According to HSE06, rhombohedral LaZnPN [R3m] has a DOS within ~0.2 eV of EF of 0.605 states/eV per atom and an average vF of 3.323 10⁵ m/s.